Calculated properties

crystal & symmetry & system & theory & remark & surface energy σ [J m-2] \\
\hline
(001)-oriented MoCo$_{8}$ surface & I4/mmm, no. 139 & 7.0-Å-thick slab & GGA-PBEsol & doubtful & 3.07 \\
(100)-oriented Ga$_{5}$As$_{3}$Sb$_{2}$ surface & I$\bar{4}$m2, no. 119 & 4.1-Å-thick slab & SevenNet-l3i5 (machine-learned potential) & - & 0.42 \\
MnFe3 & P4/mmm & (110) surface, 5.9 Å film & GGA-PBEsol & doubtful & 2.79 \\
InAlO3 & Pnma & (100) surface, 10.5 Å film & rSCAN & doubtful: it includes the strain energy of another functional's geometry & 1.63 \\